compound	symmetry	case	measured	theory	remark	energy of formation [eV/atom]
V$_2$Ru$_3$Ir$_3$	R$\bar{3}$m	1/1 superlattice	-	r²SCAN+SOC	doubtful: it includes the strain energy of another functional's geometry	-0.35
MnCoSi	Pnma	-	-	optPBE-vdW	doubtful: it includes the strain energy of another functional's geometry	-0.37
ordered Ba$_{0.5}$Sr$_{0.5}$NiS$_3$	P$\bar{3}$m1	2/2 superlattice	-	DFT-LDA	doubtful: it includes the strain energy of another functional's geometry	-1.03
Ta$_3$Ni$_2$	I4/mmm	-	-	DFT (PBEsol)	-	-0.18
BaCuAs	Cmcm	-	-	PET-MAD-S 1.6 (machine-learned potential)	-	-0.89
ordered Ta$_{1.5}$Nb$_{1.5}$Zn	R$\bar{3}$	2/2 superlattice	-	DFT (r2SCAN)	-	0.02
WRh$_2$Ni	Amm2	-	-	DFT (PBEsol)	-	-0.22
ordered CaAlGaSn$_{0.5}$Ge$_{0.5}$	Cmmm	1/1 superlattice	-	r²SCAN+D3(BJ)	doubtful: it includes the strain energy of another functional's geometry	-0.24
HfTiBr3Cl3	P31m	1 + 1 superlattice	-	DFT-LDA	doubtful: it includes the strain energy of another functional's geometry	-2.00
TaMoC$_2$	P$\bar{6}$m2	1/1 superlattice	-	MS-PBEl	doubtful: it includes the strain energy of another functional's geometry	-0.13
TiPdAu	Cmmm	1/1 superlattice	-	optPBE-vdW	-	-0.57
CuInTe$_2$	Pmn2$_1$	-	CuInTe2 (I-42d): formation enthalpy = -107.1 kJ/mol, or -0.2775 eV/atom	DFT (r2SCAN)	-	-0.32
Nb$_2$Al$_3$Pt$_3$	Pmmn	2/2 superlattice	-	DFT (r2SCAN)	-	-0.62
Co$_3$Ni$_3$Pt$_2$	Pmmn	2/2 superlattice	-	hybrid DFT (HSE06)	doubtful: it includes the strain energy of another functional's geometry	-0.22
YLuTa$_2$N$_4$	P$\bar{6}$m2	2/2 superlattice	-	DFT (PBEsol)	-	-1.69
Ba$_2$Cd	I4/mmm	-	-	r²SCAN+D4	doubtful: it includes the strain energy of another functional's geometry	-0.24
FeB-type TiSi	Pnma	-	formation enthalpy = -39.2 kcal/mol, or -0.85 eV/atom (298 K)	DFT (r2SCAN)	-	-0.80
ordered Hf$_{0.5}$Ti$_{0.5}$V$_3$	P2$_1$/m	2/2 superlattice	-	hybrid DFT (HSE06)	-	0.06
ordered CdSe$_{0.25}$Te$_{0.75}$	P3m1	-	-	SevenNet-l3i5+D3(BJ) (machine-learned potential)	-	-0.40
MgPb$_2$SnS$_4$	C2/m	-	-	DFT (r2SCAN)	-	-0.81
modified-fluorite RuO$_2$	-	-	RuO2 (P42/mnm): formation enthalpy = -72.8 kcal/mol (298 K)	DFT (r2SCAN)	-	-1.16
SrInBi$_2$	P4/mmm	-	-	DFT (PBEsol)	-	-0.48
Ba$_2$Sr$_3$Pt	Immm	-	-	MS-PBEl	doubtful: it includes the strain energy of another functional's geometry	-0.28
PdZnO$_2$	R$\bar{3}$m	-	-	MACE-MPA-0 (machine-learned potential)	-	-0.84